BaPd4O8 in R-3m
functional: LDA
theoretical energy band gap: 0.00 eV

Ta₂TiMoSi₄ in Pmm2, -0.5% [010] uniaxial strain
functional: HISS
mean atomic volume: 15.0 Å3/atom

CaTaNO2 in P4mm
functional: SevenNet-l3i5 (machine-learned potential)
E_f: -2.31 eV/atom

ordered Sr₀.₅Ca₀.₅AuAl in P3̄m1
functional: HSE06
remark: doubtful: it includes the strain energy of another functional's geometry
E_f: -0.59 eV/atom

SrHgSn₂ in Cmcm
functional: MS-PBEl
remark: doubtful: it includes the strain energy of another functional's geometry
E_f: -0.45 eV/atom

Pt₂Cu₄Al₉ in P3̄m1
functional: EAM (force field)
remark: doubtful: it relaxed to a cell whose proportions differ from the given one's by over 8%
mean atomic volume: 15.9 Å3/atom

PdO2F5 in P1, at 0.5 GPa
functional: rev-vdW-DF2
mean atomic volume: 12.4 Å3/atom

PbHgSSe in P3m1
functional: HSEsol
theoretical smallest valence-to-conduction band gap at the same k-point: 1.293 eV
reciprocal of the direction-averaged inverse hole effective mass: 0.522 mₑ